Relaxed structures from a DFT study of Y on Co's site in Co (Fm-3m)

They can include metastable forms and reference structures, such as a clean host or a free molecule. Learned potentials proposed many of the starting structures, and made any amorphous part.

A periodic cell (Co107Y, net moment 179 μB), relaxed in RPBE:
108
Lattice="0 -10.6665 0 -10.6665 0 0 0 0 -10.6665" pbc="T T T"
Co -5.333 -8.889 -10.657
Co 0 -3.555 -10.657
Co -5.333 -10.657 -8.889
Co -7.165 -8.889 -8.889
Co -3.501 -8.889 -8.889
Y 0 -8.889 -8.889
Co -5.333 -7.12 -8.889
Co -8.766 -6.988 -8.889
Co -1.9 -6.988 -8.889
Co 0 -5.387 -8.889
Co -7.081 -5.303 -8.889
Co -3.586 -5.303 -8.889
Co -8.898 -3.555 -8.889
Co -5.333 -3.555 -8.889
Co -1.768 -3.555 -8.889
Co -7.081 -1.808 -8.889
Co -3.586 -1.808 -8.889
Co 0 -1.724 -8.889
Co -8.766 -0.122 -8.889
Co -1.9 -0.122 -8.889
Co -5.333 -8.889 -7.12
Co -7.093 -7.094 -7.094
Co -3.574 -7.094 -7.094
Co -8.871 -5.315 -7.094
Co -5.333 -5.322 -7.103
Co -1.795 -5.315 -7.094
Co -7.1 -3.555 -7.103
Co -3.567 -3.555 -7.103
Co 0 -3.555 -7.12
Co -8.871 -1.796 -7.094
Co -5.333 -1.789 -7.103
Co -1.795 -1.796 -7.094
Co -7.093 -0.017 -7.094
Co -3.574 -0.017 -7.094
Co -8.766 -8.889 -6.988
Co -1.9 -8.889 -6.988
Co 0 -6.988 -6.988
Co 0 -0.122 -6.988
Co 0 -8.889 -5.387
Co -7.081 -8.889 -5.303
Co -3.586 -8.889 -5.303
Co -8.871 -7.094 -5.315
Co -5.333 -7.103 -5.322
Co -1.795 -7.094 -5.315
Co -7.102 -5.324 -5.324
Co -3.565 -5.324 -5.324
Co 0 -5.303 -5.303
Co -8.88 -3.555 -5.322
Co -5.333 -3.555 -5.33
Co -1.786 -3.555 -5.322
Co -7.102 -1.787 -5.324
Co -3.565 -1.787 -5.324
Co 0 -1.808 -5.303
Co -8.871 -0.017 -5.315
Co -5.333 -0.008 -5.322
Co -1.795 -0.017 -5.315
Co 0 -10.657 -3.555
Co -8.898 -8.889 -3.555
Co -5.333 -8.889 -3.555
Co -1.768 -8.889 -3.555
Co -7.1 -7.103 -3.555
Co -3.567 -7.103 -3.555
Co 0 -7.12 -3.555
Co -8.88 -5.322 -3.555
Co -5.333 -5.33 -3.555
Co -1.786 -5.322 -3.555
Co -7.108 -3.555 -3.555
Co -3.559 -3.555 -3.555
Co 0 -3.555 -3.555
Co -8.88 -1.789 -3.555
Co -5.333 -1.781 -3.555
Co -1.786 -1.789 -3.555
Co -7.1 -0.008 -3.555
Co -3.567 -0.008 -3.555
Co -7.081 -8.889 -1.808
Co -3.586 -8.889 -1.808
Co -8.871 -7.094 -1.796
Co -5.333 -7.103 -1.789
Co -1.795 -7.094 -1.796
Co -7.102 -5.324 -1.787
Co -3.565 -5.324 -1.787
Co 0 -5.303 -1.808
Co -8.88 -3.555 -1.789
Co -5.333 -3.555 -1.781
Co -1.786 -3.555 -1.789
Co -7.102 -1.787 -1.787
Co -3.565 -1.787 -1.787
Co 0 -1.808 -1.808
Co -8.871 -0.017 -1.796
Co -5.333 -0.008 -1.789
Co -1.795 -0.017 -1.796
Co 0 -8.889 -1.724
Co -8.766 -8.889 -0.122
Co -1.9 -8.889 -0.122
Co 0 -6.988 -0.122
Co 0 -0.122 -0.122
Co -7.093 -7.094 -0.017
Co -3.574 -7.094 -0.017
Co -8.871 -5.315 -0.017
Co -5.333 -5.322 -0.008
Co -1.795 -5.315 -0.017
Co -7.1 -3.555 -0.008
Co -3.567 -3.555 -0.008
Co -8.871 -1.796 -0.017
Co -5.333 -1.789 -0.008
Co -1.795 -1.796 -0.017
Co -7.093 -0.017 -0.017
Co -3.574 -0.017 -0.017

A periodic cell (Co107Y, net moment 169.7 μB), relaxed in PBEsol:
108
Lattice="0 -10.3999 0 -10.3999 0 0 0 0 -10.3999" pbc="T T T"
Co -5.2 -8.667 -10.393
Co 0 -3.467 -10.393
Co -5.2 -10.393 -8.667
Co -6.98 -8.667 -8.667
Co -3.42 -8.667 -8.667
Y 0 -8.667 -8.667
Co -5.2 -6.94 -8.667
Co -8.554 -6.821 -8.667
Co -1.846 -6.821 -8.667
Co -6.907 -5.173 -8.667
Co -3.493 -5.173 -8.667
Co 0 -5.246 -8.667
Co -8.674 -3.467 -8.667
Co -5.2 -3.467 -8.667
Co -1.726 -3.467 -8.667
Co -6.907 -1.76 -8.667
Co -3.493 -1.76 -8.667
Co 0 -1.687 -8.667
Co -8.554 -0.112 -8.667
Co -1.846 -0.112 -8.667
Co -5.2 -8.667 -6.94
Co -6.915 -6.918 -6.918
Co -3.484 -6.918 -6.918
Co -8.651 -5.182 -6.918
Co -5.2 -5.19 -6.926
Co -1.749 -5.182 -6.918
Co -6.924 -3.467 -6.926
Co -3.476 -3.467 -6.926
Co 0 -3.467 -6.94
Co -8.651 -1.751 -6.918
Co -1.749 -1.751 -6.918
Co -5.2 -1.743 -6.926
Co -6.915 -0.015 -6.918
Co -3.484 -0.015 -6.918
Co -8.554 -8.667 -6.821
Co -1.846 -8.667 -6.821
Co 0 -6.821 -6.821
Co 0 -0.112 -6.821
Co -6.907 -8.667 -5.173
Co -3.493 -8.667 -5.173
Co 0 -8.667 -5.246
Co -8.651 -6.918 -5.182
Co -5.2 -6.926 -5.19
Co -1.749 -6.918 -5.182
Co -6.925 -5.192 -5.192
Co -3.475 -5.192 -5.192
Co 0 -5.173 -5.173
Co -8.66 -3.467 -5.19
Co -5.2 -3.467 -5.197
Co -1.74 -3.467 -5.19
Co 0 -1.76 -5.173
Co -6.925 -1.741 -5.192
Co -3.475 -1.741 -5.192
Co -8.651 -0.015 -5.182
Co -5.2 -0.007 -5.19
Co -1.749 -0.015 -5.182
Co 0 -10.393 -3.467
Co -8.674 -8.667 -3.467
Co -5.2 -8.667 -3.467
Co -1.726 -8.667 -3.467
Co -6.924 -6.926 -3.467
Co -3.476 -6.926 -3.467
Co 0 -6.94 -3.467
Co -8.66 -5.19 -3.467
Co -5.2 -5.197 -3.467
Co -1.74 -5.19 -3.467
Co -6.931 -3.467 -3.467
Co -3.469 -3.467 -3.467
Co 0 -3.467 -3.467
Co -8.66 -1.743 -3.467
Co -5.2 -1.736 -3.467
Co -1.74 -1.743 -3.467
Co -6.924 -0.007 -3.467
Co -3.476 -0.007 -3.467
Co -6.907 -8.667 -1.76
Co -3.493 -8.667 -1.76
Co -8.651 -6.918 -1.751
Co -1.749 -6.918 -1.751
Co 0 -5.173 -1.76
Co 0 -1.76 -1.76
Co -8.651 -0.015 -1.751
Co -1.749 -0.015 -1.751
Co 0 -8.667 -1.687
Co -5.2 -6.926 -1.743
Co -6.925 -5.192 -1.741
Co -3.475 -5.192 -1.741
Co -8.66 -3.467 -1.743
Co -5.2 -3.467 -1.736
Co -1.74 -3.467 -1.743
Co -6.925 -1.741 -1.741
Co -3.475 -1.741 -1.741
Co -5.2 -0.007 -1.743
Co -8.554 -8.667 -0.112
Co -1.846 -8.667 -0.112
Co 0 -6.821 -0.112
Co 0 -0.112 -0.112
Co -6.915 -6.918 -0.015
Co -3.484 -6.918 -0.015
Co -8.651 -5.182 -0.015
Co -5.2 -5.19 -0.007
Co -1.749 -5.182 -0.015
Co -6.924 -3.467 -0.007
Co -3.476 -3.467 -0.007
Co -8.651 -1.751 -0.015
Co -1.749 -1.751 -0.015
Co -5.2 -1.743 -0.007
Co -6.915 -0.015 -0.015
Co -3.484 -0.015 -0.015
